Computed values

Ir [Fm-3m], In solute atom at the (111) surface, unreconstructed, with the B step (close-packed, with a triangular microfacet), on the vicinal (332) surface with terraces 12.5 Å wide, one In per 8.1 Å of step, with In in place of a step-edge Ir atom by PBEsol (remark: converged only to about 0.04 eV) → work-function shift Δφ with respect to the clean surface -0.17 eV
Rh [Fm-3m], Cu solute atom at the (111) surface, unreconstructed, with the B step (close-packed, with a triangular microfacet), on the vicinal (332) surface with terraces 12.3 Å wide, one Cu per 8.0 Å of step, with Cu in place of a step-edge Rh atom by PBEsol (remark: converged only to about 0.04 eV) → work-function shift Δφ with respect to the clean surface 0.05 eV
NiAl [Pm-3m], adsorbed atomic F on the (110) surface, unreconstructed, with the step along [1-11], on the vicinal (5 4 -1) surface with terraces 10.5 Å wide, one F per 9.9 Å of step, with F in the terrace's middle, bonded to 2 Al of the terrace by PBEsol (remark: converged only to about 0.04 eV) → work-function shift Δφ with respect to the clean surface 0.05 eV
Cu [Fm-3m], Au solute atom at the (100) surface, unreconstructed, with the step along [011], on the vicinal (9 -1 1) surface with terraces 11.4 Å wide, one Au per 7.6 Å of step, with Au in place of a step-edge Cu atom by PBEsol (remark: converged only to about 0.04 eV) → work-function shift Δφ with respect to the clean surface 0.10 eV
Co [Fm-3m], Ag solute atom at the (111) surface, unreconstructed, with the B step (close-packed, with a triangular microfacet), on the vicinal (332) surface with terraces 11.3 Å wide, one Ag per 7.3 Å of step, with Ag in place of a step-edge Co atom by PBEsol (remark: converged only to about 0.04 eV) → work-function shift Δφ with respect to the clean surface -0.04 eV